Ba$_4$NI$_4$Br (I222) by r2SCAN+rVV10 → volumetric mass density 4.57 g/cc, decomposition energy (negative if stable) 34 meV atom⁻¹, cohesive energy per atom 3.97 eV per atom